DFT results

Mg$_2$PtIn (P6$_3$/mmc, #194) by r2SCAN -> density of states at the Fermi energy including spin-orbit interaction 0.32 per eV per atom